ZnGa2Sn (Cmcm) / r²SCAN / color coordinate L*: 94 / CIE a*: 0.00 / CIELAB b*: -1 / CIELAB chroma C*: 1
Ce3NpO8 (R-3m, #166) / r²SCAN / valence band effective density of states N_v at room temperature: 7.1e+20 per cm³ / energy separation to the next valence band of the same spin: 0.05 eV / separation of the valence-band edges of the two spin channels: 1.94 eV
CoGaRuZn (I-4m2, #119) / r²SCAN / Ga-site V_zz: -2.35 ×10²¹ V/m² / asymmetry parameter of the electric field gradient at Ga: 0.00 / Ga quadrupolar coupling constant C_Q (absolute value): 9.73 MHz / highest-frequency Ga NQR line: 4.87 MHz
Li10Mg4O9 (P42/nmc, #137) / r²SCAN / ΔE(VB1–VB2): 0.00 eV
CaCoLa2 (R-3m, #166) / r²SCAN / 3d-projected local density of states at the Fermi level per eV per calcium atom: 0.68 / 5d-projected local density of states at the Fermi level per eV per lanthanum atom: 0.89 / 4f-projected local density of states at the Fermi level per eV per lanthanum atom: 0.073 / 3d-projected local density of states at the Fermi level per eV per cobalt atom: 0.26
Br6CuU (C2, #5) / r²SCAN+rVV10 / electron m* at 11° relative to the a–b plane normal: 4.3 m_e / electron effective mass along b: 7.4 m_e / effective mass of electrons at an angle of 11° to the crystallographic a axis: 21 m_e
MgRhRuZr (P4mm, #99) / r²SCAN / g(E_F): 0.43 per eV per atom
AgIrMg4 (C2/m, #12) / r²SCAN / ρλ figure of merit along the worst transport axis: 17.3 ×10⁻¹⁶ Ω m²
In3Ir2NiY3 (P-62m, #189) / r²SCAN (remark: metallic, and in good metals electrons carry most of the heat) / B/G: 2.62 / longitudinal speed of sound: 4.20 km s⁻¹ / transverse acoustic velocity: 2.11 km s⁻¹ / average sound velocity: 2.37 km s⁻¹ / θ_D: 257 K / minimum phonon thermal conductivity: 0.62 W/mK
AuInTe2 (I-42m, #121) / r²SCAN+rVV10 shifted to the HSE06 gap / calculated absorption onset relative to the band gap: 0.29 eV / direct-transition absorption onset at α = 10 × 10⁴ cm⁻¹: 2.55 eV / α at 589 nm (direct transitions only): 0.93 per μm / ideal PCE at 0.5 μm absorber thickness (direct transitions only): 18.4 %
BaLaNiNbO6 (P1) / r²SCAN+U / Nb-site V_zz: -0.82 ×10²¹ V/m² / asymmetry parameter of the electric field gradient at Nb: 0.83 / Nb quadrupolar coupling constant C_Q (absolute value): 6.38 MHz / highest-frequency Nb NQR line: 1.00 MHz
GaGe5Mn6Sc (P-6m2, #187) / r²SCAN / bulk modulus B_0: 131 GPa